First-principles data

Cr2B [I4/mcm], Mo substituting for Cr, 1 in 16 / DFT (PBEsol) / average DOS within approximately ±0.4 eV of the Fermi level 0.821 states/eV per atom
Sn2CuLi2, (001) film, film thickness ~10 Å / HISS / calculated energy band gap 0.00 eV
Zn3Au2Cu16Pt3 [P1], closely spaced dopants / rev-vdW-DF2 (remark: doubtful: it includes the strain energy of another functional's geometry) / pair interaction energy (negative = attractive) 0.043 eV
Pb3Mn4Sc4Si [I4mm] / DFT (r2SCAN) / average DOS within approximately ±0.4 eV of the Fermi level 0.521 states/eV per atom / spin polarisation near the Fermi level -38.09 % / arithmetic mean of the Voigt and Reuss shear moduli 48.70 GPa / isotropic Young's modulus in the Voigt–Reuss–Hill (VRH) scheme 120.9 GPa / highest spin magnetic moment among all atomic sites 4.026 Bohr magnetons / mixing energy relative to ScMnPb and ScMnSi in the P4/nmm structure 42.89 meV/atom
ordered AlAs0.5Sb0.5 [P3m1], neutral V_As center (site 1 of 2), 32-atom simulation cell / hybrid DFT (HSE06) (remark: doubtful) / total magnetization of the cell 0.500 Bohr magnetons / highest spin magnetic moment among all atomic sites 0.058 Bohr magnetons
ordered WSe0.5Te1.5 [P2_1/m], sheet, layer number N = 1 / TASK (remark: doubtful) / EA 3.50 eV
MoTa2HfC4 [C2/m] / DFT (r2SCAN) / unit cell dimension a 10.49 Å / b-axis length 3.157 Å / length of lattice vector c 5.508 Å / ρ 12.65 g/cm3 / average nearest-neighbor distance ⟨dNN⟩ 2.207 Å / interaxial angle β in the conventional cell 99.91 deg
Ca5SrO6(010) slab [C2/m], 10.3-Å-thick slab / hybrid DFT (HSE06) / γ_surf 1.65 J/m^2